First-principles data

[LAK] β-quartz GeO2 (P6222): computed band gap = 4.01 eV [experiment: GeO2 (amorphous): optical gap 5.6 eV (absorption edge, fused glass)]
[r²SCAN] GeMgN2 (R3m, no. 160), (11-20) surface plane, 8.0 Å film: mean distance to the nearest neighbour = 1.853 Å, distance between the film's outermost nuclei = 6.867 Å, shortest distance between two atoms = 1.722 Å
[PBEsol] L12 MnNi3: magnetic moment = 1.15 μB/atom [experiment: saturation moment per atom 1.1 μB (Cu3Au type, 0 K, ordered state)]
[PBE] ordered Zr0.5Ti0.5AlSb (F222, no. 22), As atom occupying a Sb lattice site, 12.5% As: density of states within about 0.4 eV of the Fermi level = 0.474 states/eV per atom